First-principles data

At the r2SCAN meta-GGA level, Ba1 Pt1 Si1 (P6_3/mmc) shows a solar absorptance α_s (flat surface) of 42 %, a localized surface plasmon resonance quality factor −ε_1/ε_2 at 633 nm of 0.50, a reflectance (633 nm) of 57 % and a visible light transmission (VLT) at 10 nm film thickness of 42 %.